Calculations on an O atom (bonded to 1 Ga and 3 Zn at 1.88 to 2.17 Å) in Ga-Zn-O in the amorphous phase (Ga:Zn at. ratio 1:5) (undefected host, quenched structure no. 1) with LAK on r²SCAN geometries (remark: such values missed their lab check; a learned potential made the glass; the sign means little, as η is near 1) yield a quadrupole coupling C_Q of ¹⁷O of -2.31 MHz.